First-principles data

compound	symmetry	method	shear modulus [GPa]	Young's modulus [GPa]
Be<sub>12</sub>Ta<sub>3</sub>Mg<sub>2</sub>C<sub>10</sub>	P4/mmm, no. 123	GGA-PBEsol	180	413
CrTeI	Pmmn	r2SCAN+rVV10	18	43
RuCoLiO<sub>4</sub>	P4<sub>1</sub>22, no. 91	r2SCAN+U	55	144
Co<sub>13</sub>Mo<sub>16</sub>Si<sub>19</sub>	Amm2, no. 38	r²SCAN	147.8	375